Relaxed structures from a DFT study of interstitial C near the interface of nitrided SiO2 on the polar faces of 4H-SiC

They can include metastable forms and reference structures, such as a clean host or a free molecule. Learned potentials proposed many of the starting structures, and made any amorphous part.

A periodic cell (C167H6N26O124Si244, charge -2), relaxed in HSE06:
567
Lattice="10.6704 11.089 0 -11.524 11.089 0 -0.4669 -0.38 26.8402" pbc="T T T"
N -4.388 13.797 0.113
C -4.352 15.209 0.309
C 6.255 6.635 0.637
C -3.51 11.552 0.587
C 7.563 11.802 0.556
C 3.266 7.286 0.724
C 0.214 7.93 0.72
C -9.507 13.134 0.732
C 1.627 13.138 0.732
C -1.366 14.024 0.735
C 2.873 18.363 0.72
C -0.168 19.078 0.695
C -0.965 2.934 0.812
C -4.753 6.486 0.793
C 1.195 5.048 0.892
N -2.699 8.685 0.931
N 8.373 8.825 0.876
N -5.705 9.498 0.917
N 5.397 9.603 0.9
N -0.541 10.936 0.916
N 10.539 10.974 0.914
C 0.807 16.151 0.895
N -1.846 5.787 1.046
N -8.674 10.21 0.971
N 2.452 10.236 0.976
N -6.626 12.324 0.963
N 4.582 12.466 0.96
N 6.672 14.684 1.004
N -7.388 15.36 1.004
N 3.774 15.36 1.011
N -2.177 17.056 0.976
Si -6.069 7.816 1.331
Si 5.022 7.872 1.255
Si -1.048 9.26 1.317
Si -3.968 9.903 1.262
Si 7.096 10.022 1.257
Si -1.834 12.178 1.271
Si 9.304 12.222 1.318
Si -4.888 12.677 1.252
Si -2.658 15.371 1.28
Si -5.744 16.012 1.335
Si -3.529 18.186 1.29
Si -1.477 20.381 1.296
Si 0.765 3.319 1.441
Si 2.922 5.507 1.44
Si -3.042 7.026 1.448
Si 1.992 8.538 1.367
Si -7.002 10.674 1.399
Si 4.135 10.758 1.391
Si -9.953 11.4 1.37
Si 1.146 11.396 1.369
Si 6.255 12.984 1.373
Si -7.772 13.643 1.371
Si 3.335 13.668 1.394
Si 0.339 14.408 1.41
Si 1.57 19.623 1.362
Si -2.317 4.114 1.458
Si -0.164 6.234 1.492
Si 5.419 15.848 1.468
Si 2.527 16.594 1.452
Si -0.538 17.396 1.474
C -6.105 7.743 3.242
C 4.971 7.789 3.2
C -0.978 9.226 3.233
C -3.973 9.983 3.208
C 7.126 10.03 3.191
C -1.841 12.213 3.196
C 9.256 12.216 3.226
C -4.83 12.94 3.165
C -2.708 15.185 3.198
C -5.666 15.916 3.231
C -3.562 18.15 3.216
C -1.401 20.324 3.212
C 0.744 3.322 3.31
C -2.266 4.07 3.327
C 2.872 5.558 3.311
C -0.125 6.276 3.345
C -3.12 7.028 3.32
C 1.98 8.495 3.262
C -6.965 10.69 3.284
C 4.132 10.734 3.277
C -9.947 11.454 3.263
C 1.145 11.461 3.265
C 6.282 12.936 3.265
C -7.817 13.662 3.265
C 3.283 13.673 3.287
C 0.313 14.413 3.285
C 5.43 15.9 3.334
C 2.457 16.643 3.321
C -0.54 17.38 3.326
C 1.569 19.568 3.258
Si 6.686 8.289 3.833
Si -2.27 10.48 3.838
Si 8.834 10.478 3.844
Si -3.128 13.446 3.801
Si -6.095 14.176 3.835
Si -3.973 16.421 3.847
Si 0.3 1.593 3.892
Si 2.456 3.82 3.913
Si -0.55 4.549 3.937
Si -3.541 5.308 3.948
Si 4.585 6.066 3.875
Si 1.587 6.781 3.922
Si -1.412 7.528 3.924
Si -4.4 8.274 3.889
Si -7.388 8.978 3.896
Si 3.701 9.002 3.875
Si 0.711 9.735 3.885
Si -5.248 11.211 3.856
Si 5.844 11.22 3.888
Si -8.234 11.94 3.895
Si 2.849 11.952 3.905
Si -0.142 12.687 3.872
Si 7.979 13.428 3.905
Si 4.996 14.165 3.917
Si 2.015 14.909 3.917
Si -0.994 15.643 3.877
Si 4.155 17.132 3.933
Si 1.162 17.864 3.925
Si -1.855 18.619 3.873
Si 0.293 20.814 3.878
C -3.122 13.441 5.729
C -6.092 14.181 5.749
C 0.298 1.598 5.786
C 2.445 3.826 5.8
C -0.551 4.56 5.818
C -3.543 5.311 5.827
C 4.579 6.057 5.775
C 1.583 6.786 5.812
C -1.414 7.53 5.811
C -4.407 8.268 5.795
C 6.69 8.278 5.755
C -7.389 8.987 5.799
C 3.703 9.001 5.785
C 0.719 9.732 5.785
C -2.267 10.475 5.753
C 8.833 10.474 5.755
C -5.25 11.223 5.769
C 5.844 11.22 5.791
C -8.236 11.952 5.792
C 2.855 11.957 5.8
C -0.134 12.692 5.772
C 7.982 13.43 5.799
C 5.001 14.172 5.806
C 2.013 14.916 5.804
C -0.988 15.651 5.772
C -3.971 16.411 5.754
C 4.151 17.138 5.818
C 1.157 17.87 5.813
C -1.847 18.621 5.773
C 0.297 20.815 5.779
Si 0.737 3.327 6.408
Si -2.265 4.073 6.415
Si 2.878 5.557 6.403
Si -0.13 6.298 6.415
Si -3.121 7.04 6.43
Si -6.105 7.771 6.433
Si 4.992 7.778 6.399
Si 2.002 8.51 6.423
Si -0.987 9.256 6.41
Si -3.972 9.994 6.398
Si 7.125 9.988 6.395
Si -6.955 10.721 6.405
Si 4.134 10.723 6.413
Si -9.943 11.45 6.395
Si 1.144 11.457 6.394
Si -1.848 12.201 6.364
Si 9.261 12.188 6.393
Si 6.277 12.939 6.421
Si -4.819 12.95 6.378
Si -7.791 13.684 6.39
Si 3.293 13.683 6.413
Si 0.296 14.419 6.39
Si -2.704 15.168 6.363
Si -5.671 15.907 6.383
Si 5.422 15.901 6.434
Si 2.443 16.642 6.42
Si -0.568 17.384 6.387
Si -3.553 18.13 6.387
Si 1.577 19.592 6.428
Si -1.413 20.336 6.398
C 0.737 3.332 8.293
C -2.271 4.083 8.289
C -5.252 4.815 8.324
C 2.878 5.559 8.288
C -0.136 6.305 8.294
C -3.118 7.039 8.325
C -6.107 7.77 8.325
C 4.989 7.773 8.3
C -9.095 8.506 8.327
C 2.001 8.509 8.324
C -0.984 9.258 8.308
C -3.975 9.992 8.299
C 7.123 9.989 8.295
C -6.958 10.722 8.309
C 4.135 10.725 8.313
C -9.94 11.448 8.279
C 1.15 11.453 8.278
C -1.844 12.194 8.255
C 9.261 12.187 8.275
C -4.821 12.95 8.283
C 6.277 12.946 8.313
C -7.788 13.689 8.278
C 3.302 13.69 8.294
C 0.302 14.425 8.28
C -2.704 15.175 8.25
C -5.677 15.907 8.286
C 2.448 16.646 8.301
C -0.567 17.393 8.273
C -3.548 18.128 8.292
C -1.409 20.343 8.299
Si -1.44 13.926 8.844
Si -1.004 2.832 8.864
Si -3.968 3.587 8.94
Si 1.165 5.094 8.885
Si -1.83 5.801 8.937
Si 3.286 7.276 8.946
Si 0.288 8.02 8.95
Si -2.69 8.771 8.938
Si -5.679 9.492 8.945
Si 5.417 9.49 8.935
Si 2.424 10.234 8.949
Si -11.641 10.977 8.927
Si -0.552 10.985 8.922
Si -3.543 11.718 8.916
Si 7.557 11.712 8.928
Si -6.525 12.453 8.924
Si 4.566 12.452 8.937
Si -9.485 13.163 8.877
Si 1.601 13.167 8.878
Si -4.397 14.679 8.91
Si -7.378 15.413 8.931
Si 0.73 16.182 8.879
Si -2.263 16.888 8.909
Si -5.255 17.63 8.923
Si -0.141 19.104 8.941
Si -3.116 19.854 8.924
Si -4.826 6.541 8.952
Si -7.813 7.274 8.959
Si -8.668 10.231 8.95
Si 3.714 15.412 8.952
C -1.012 2.833 10.713
C 1.166 5.108 10.749
C -9.476 13.155 10.742
C 1.616 13.157 10.741
C -1.444 13.925 10.698
C 0.735 16.198 10.743
C -3.96 3.596 10.835
C -1.825 5.8 10.84
C -4.822 6.543 10.85
C -2.687 8.78 10.835
C -5.686 9.482 10.849
C 5.411 9.482 10.838
C -11.633 10.99 10.835
C -0.541 10.994 10.831
C -3.541 11.723 10.82
C 7.559 11.721 10.828
C -6.532 12.454 10.825
C 4.562 12.455 10.833
C -4.389 14.686 10.812
C -7.377 15.417 10.847
C -2.256 16.888 10.818
C -5.251 17.632 10.824
C -3.113 19.867 10.822
C -7.82 7.268 10.867
C 3.278 7.269 10.857
C 0.276 8.018 10.861
C -8.674 10.227 10.865
C 2.419 10.229 10.862
C 3.719 15.418 10.863
C -0.152 19.104 10.854
Si 0.734 3.334 11.136
Si 0.3 14.424 11.13
Si -1.389 1.142 11.429
Si -2.231 4.062 11.435
Si -3.106 7.049 11.44
Si -3.982 10.003 11.45
Si 7.116 9.998 11.444
Si -1.821 12.235 11.422
Si -4.827 12.964 11.429
Si 6.27 12.961 11.437
Si -2.663 15.152 11.42
Si -3.536 18.135 11.419
Si -5.232 4.821 11.485
Si 2.845 5.541 11.485
Si -0.12 6.277 11.49
Si 4.984 7.75 11.481
Si -6.114 7.75 11.496
Si -9.117 8.493 11.483
Si 1.982 8.494 11.482
Si -0.983 9.283 11.471
Si -6.959 10.727 11.46
Si 4.136 10.725 11.453
Si -9.933 11.484 11.497
Si 1.158 11.485 11.492
Si -7.818 13.69 11.454
Si 3.274 13.689 11.458
Si -5.659 15.911 11.464
Si 2.413 16.629 11.49
Si -0.552 17.364 11.478
Si -1.41 20.369 11.466
C 0.735 3.331 12.861
C 0.303 14.42 12.855
C -1.372 1.173 13.328
C -3.095 7.065 13.306
C -3.992 10.016 13.339
C 7.104 10.012 13.332
C 4.133 10.713 13.344
C -1.801 12.263 13.322
C -4.844 12.979 13.302
C 6.253 12.975 13.308
C -2.624 15.14 13.342
C -3.526 18.15 13.286
C -2.193 4.051 13.352
C -5.189 4.833 13.405
C 2.825 5.505 13.43
C -0.126 6.255 13.449
C -6.132 7.722 13.42
C 4.967 7.723 13.404
C -9.135 8.485 13.37
C 1.966 8.486 13.369
C -0.987 9.318 13.382
C -6.963 10.716 13.354
C -7.835 13.705 13.366
C 3.258 13.704 13.368
C -5.618 15.925 13.382
C 2.393 16.592 13.432
C -0.559 17.342 13.437
C -1.416 20.405 13.377
C -9.931 11.51 13.49
C 1.16 11.509 13.48
Si 0.357 1.842 13.884
Si -2.693 2.359 13.916
Si 2.211 3.738 13.877
Si -0.372 4.384 13.89
Si -3.423 5.336 13.928
Si -7.42 8.985 13.929
Si 3.682 8.984 13.921
Si -2.297 10.559 13.938
Si 8.796 10.558 13.937
Si -5.273 11.26 13.947
Si 5.822 11.253 13.941
Si -0.074 12.931 13.877
Si -3.12 13.449 13.914
Si 1.777 14.825 13.876
Si -0.805 15.472 13.882
Si -3.859 16.424 13.91
Si -1.85 18.675 13.947
Si 4.555 5.965 14.05
Si -1.416 7.592 13.964
Si -4.4 8.269 13.967
Si 6.697 8.265 13.955
Si -8.187 11.985 14.01
Si 2.902 11.98 13.993
Si -6.103 14.225 13.987
Si 4.991 14.218 13.996
Si -6.548 5.96 14.063
Si 1.57 6.738 14.094
Si -10.383 9.746 14.061
Si 0.717 9.748 14.062
Si 1.133 17.823 14.088
C 0.732 3.3 15.174
C 0.298 14.388 15.168
H -4.383 8.268 15.448
H 6.712 8.258 15.435
O -3.097 5.458 15.536
O 3.491 8.946 15.543
O -3.562 16.552 15.523
O -2.715 2.196 15.554
O -7.623 8.943 15.551
O -2.548 10.745 15.572
O 8.535 10.747 15.569
O -7.875 12.081 15.634
O 3.202 12.06 15.617
O -3.131 13.283 15.553
O 4.569 5.692 15.692
N -1.57 7.794 15.68
N -5.226 11.522 15.69
N 5.861 11.508 15.684
O 4.117 16.758 15.704
N -2.023 18.875 15.66
N 0.742 9.443 15.806
N -6.145 14.217 15.751
N 4.938 14.194 15.761
N 0.302 20.523 15.805
N 1.646 6.813 15.878
N 1.196 17.893 15.871
Si -3.6 11.851 16.189
Si 7.483 11.854 16.184
H 0.716 3.273 16.261
Si -8.978 8.448 16.292
Si 2.136 8.463 16.292
Si -6.463 12.585 16.305
Si 4.611 12.556 16.293
H 0.279 14.36 16.256
Si -2.077 6.333 16.438
Si -2.535 17.419 16.424
O -0.707 5.463 16.73
Si -0.6 8.8 16.714
Si -6.496 15.608 16.742
O -1.165 16.545 16.694
Si -1.053 19.878 16.689
Si 4.585 15.585 16.751
Si 0.637 6.28 17.212
Si 0.171 17.362 17.194
O -4.973 5.192 17.718
O -2.863 6.784 17.742
O 0.047 7.705 17.733
O -5.386 16.289 17.723
O -3.29 17.867 17.747
O -0.412 18.791 17.72
O -8.532 8.464 17.821
O 2.578 8.511 17.821
O -3.598 11.95 17.765
O 7.478 11.981 17.76
O -7.588 15.051 17.844
O -1.742 20.81 17.815
O -1.253 9.735 17.859
O 4.43 12.592 17.905
O -6.598 12.66 17.924
O 3.5 15.014 17.858
Si -4.193 6.35 18.537
Si -4.626 17.457 18.546
O 1.206 5.693 18.637
O 0.693 16.765 18.63
O -5.093 7.677 18.744
O 5.984 7.699 18.699
O 0.347 0.652 18.805
Si -7.498 13.726 18.795
Si 3.561 13.669 18.782
O -0.173 11.786 18.942
O -8.968 13.091 18.993
O 2.078 13.097 19.061
Si -1.473 21.585 19.206
O -5.098 10.355 19.299
O 6.072 10.358 19.323
Si -1.086 10.482 19.287
Si -3.91 11.468 19.271
Si 7.225 11.5 19.273
Si -8.615 8.861 19.371
Si 2.475 8.906 19.37
O -8.971 10.435 19.423
O 2.052 10.46 19.44
Si -9.76 11.839 19.59
Si 5.56 8.864 19.745
Si 1.269 11.857 19.683
Si -5.542 8.853 19.77
O -2.566 10.77 19.776
O 8.622 10.899 19.762
O -3.589 5.79 19.917
O -7.135 8.734 19.983
O 3.968 8.826 19.963
O -4.059 16.948 19.957
Si 0.759 6.389 20.085
O 1.455 7.874 20.097
O -4.086 12.825 20.114
O 7.023 12.849 20.13
Si 0.255 17.48 20.067
O 1.005 18.941 20.091
O -0.874 6.194 20.167
O 4.24 13.874 20.222
O -1.377 17.341 20.23
O -6.914 13.993 20.267
O -0.786 20.925 20.552
O -0.407 9.85 20.654
Si -2.236 5.523 20.768
O -2.572 14.985 20.806
Si -2.726 16.609 20.822
O -2.125 3.897 20.888
O -4.854 8.532 21.18
O 6.226 8.476 21.15
O -10.107 11.973 21.176
Si -3.149 2.722 21.347
O 0.968 11.96 21.28
Si -3.562 13.796 21.32
O 0.831 16.761 21.403
O 1.317 5.724 21.456
Si 4.738 13.704 21.749
Si -10.879 10.689 21.835
Si -6.362 13.779 21.787
O -4.916 14.499 21.875
O 6.149 14.491 21.891
Si 0.169 10.689 21.956
O 7.622 10.446 22.132
O -6.12 12.207 22.102
O -2.502 6.169 22.209
O -3.44 10.452 22.247
O 5.073 12.172 22.169
O -3.031 17.102 22.316
O -2.803 12.936 22.443
O -2.432 1.847 22.503
Si 6.662 9.208 22.506
Si -4.467 9.268 22.559
O 3.597 14.22 22.747
O -0.565 0.059 22.772
O -9.838 9.916 22.801
O 1.246 9.887 22.872
O -1.014 11.136 22.934
O -7.376 14.325 22.899
Si 8.552 11.427 23.001
Si 0.937 16.889 23.011
Si 1.482 5.823 23.072
Si -2.582 11.487 23.154
O 5.387 9.812 23.286
O -5.763 9.887 23.278
O 7.464 8.182 23.396
Si -3.324 6.636 23.5
O 2.596 6.906 23.514
O -3.775 8.166 23.471
Si 4.894 11.322 23.54
Si -6.234 11.414 23.52
O 2.009 18.008 23.457
O 1.984 4.405 23.616
O 1.461 15.472 23.559
Si -3.782 17.701 23.615
O -4.626 5.699 23.717
O -0.444 17.288 23.73
O 0.072 6.165 23.795
O -7.809 11.334 23.811
O 3.325 11.296 23.803
Si 2.812 14.755 24.047
O -5.099 16.931 24.032
Si -9.037 10.375 24.148
Si 3.335 3.737 24.208
Si 2.117 10.304 24.187
O 8.189 11.111 24.561
O -6.449 7.327 24.702
O -3.06 11.291 24.679
O -5.435 12.15 24.699
O -2.358 6.572 24.765
Si -8.044 7.544 24.807
O 5.723 11.974 24.792
O 3.829 15.776 24.776
Si -5.75 5.871 24.853
Si 3.209 7.473 24.911
O 2.768 9.037 24.912
O -8.49 9.073 24.912
O -2.766 17.731 24.858
O 4.249 4.714 25.081
Si -0.885 6.068 25.097
O -9.989 11.234 25.126
O -8.829 13.631 25.119
O -3.072 13.619 25.137
O 2.317 13.615 25.079
Si -1.293 17.203 25.113
O -0.022 2.179 25.229
O 4.757 7.21 25.17
O 1.205 11.195 25.183
O -0.343 13.288 25.182
O -2.797 2.372 25.358
O -1.092 4.485 25.458
Si 7.187 11.969 25.522
O -1.359 15.625 25.472
Si -5.944 16.768 25.462
Si -4.069 12.339 25.647
Si 1.46 1.666 25.692
Si 1.089 12.73 25.691
Si -1.335 2.927 25.832
Si -1.671 14.05 25.752
O -4.842 15.518 25.939
O 2.176 17.816 26.144
O -0.599 18.286 26.143
O 2.438 6.765 26.176
O -0.291 7.149 26.172
O -4.958 5.866 26.252
H 0.777 4.679 26.644
H 0.392 15.788 26.648
